{"compound": "ScF3(100) at its fivefold site", "system": "ligand transfer F* + SiHCl(CH3)2 → Cl* + SiHF(CH3)2, which hands Cl to a top Sc atom (originally bonded to 5 F), A = 1.62 nm² per surface cell", "method": "r2SCAN+rVV10", "remark": "not checked against measurements", "energy of the most strongly bound state found (relative to the separated reactants) [eV]": -1.60, "reaction energy (from the most strongly bound state found to the separated products) [eV]": 1.25}
{"compound": "fluorinated β-Ga2O3(010), with 11.6 F per nm²", "system": "ligand transfer F* + Al(CH3)3 → CH3* + AlF(CH3)2, which hands CH3 to a top Ga atom (originally bonded to 3 F and 2 O), 1.37 nm² cell", "method": "RPBE//r2SCAN+rVV10", "remark": "not checked against measurements; the surface is metastable, as it has a lower form", "energy of the most strongly bound state found (relative to the separated reactants) [eV]": -2.06, "reaction energy (from the most strongly bound state found to the separated products) [eV]": 0.57}
{"compound": "fluorinated (0001)-oriented alpha-phase Al2O3, fluorine areal density 10.2×10¹⁴ cm⁻²", "system": "ligand transfer F* + BCl3 → Cl* + BFCl2, which hands Cl to a top Al atom (originally bonded to 2 O and 2 F), A = 1.37 nm² per surface cell", "method": "HSE06-D3(BJ)//r2SCAN+rVV10", "remark": "not checked against measurements; the starting site has a lower form", "energy of the most strongly bound state found (relative to the separated reactants) [eV]": -0.88, "reaction energy (from the most strongly bound state found to the separated products) [eV]": 0.42}
{"compound": "fluorinated (-111)-oriented slab of monoclinic HfO2 with 18.3 × 10¹⁴ fluorine atoms per cm²", "system": "ligand transfer F* + AlCl(CH3)2 → Cl* + AlF(CH3)2, which hands Cl to a top Hf atom (originally bonded to 5 F and 3 O; already with 1 Cl in place of as many F), A = 1.31 nm² per surface cell", "method": "r2SCAN+rVV10", "remark": "not checked against measurements; the starting surface has a lower form; the surface is metastable, as it has a lower form", "energy of the most strongly bound state found (relative to the separated reactants) [eV]": -1.92}
{"compound": "amorphous GaF3", "system": "ligand transfer F* + SiHCl(CH3)2 → Cl* + SiHF(CH3)2, which hands Cl to a top Ga atom (originally bonded to 5 F), 1.39 nm² cell", "method": "rev-vdW-DF2//r2SCAN+rVV10", "remark": "not checked against measurements; one site of one small amorphous model", "energy of the most strongly bound state found (relative to the separated reactants) [eV]": -1.22, "reaction energy (from the most strongly bound state found to the separated products) [eV]": 0.48}
{"compound": "MgF2(110)", "system": "ligand transfer F* + AlCl(CH3)2 → Cl* + AlF(CH3)2, which hands Cl to a top Mg atom (originally bonded to 5 F), 1.58 nm² cell", "method": "ωB97M-V//r2SCAN+rVV10", "remark": "not checked against measurements", "energy of the most strongly bound state found (relative to the separated reactants) [eV]": -2.10}